First-principles data

[RPBE] Al3Y (space group P63/mmc), interstitial Cl next to a vacancy of Y (remark: not checked against measurements): formation energy relative to the most stable Cl site in the extreme Al-rich limit, where a native defect has zero formation energy = 0.00 eV, formation energy relative to the most stable Cl site in the extreme Y-rich limit, where a native defect has zero formation energy = 3.93 eV, formation energy relative to the most stable Cl site, at the midpoint of the chemical potential range = 1.88 eV
[r2SCAN meta-GGA] Al6Re (space group #63), Cl_i (remark: not checked against measurements; a lower pair with a displaced host atom isn't counted; a host atom left its site as it relaxed): formation energy relative to the most stable Cl site in the extreme Al-rich limit, where a native defect has zero formation energy = 0.66 eV, formation energy relative to the most stable Cl site in the extreme Re-rich limit, where a native defect has zero formation energy = 0.00 eV, formation energy relative to the most stable Cl site, at the midpoint of the chemical potential range = 0.00 eV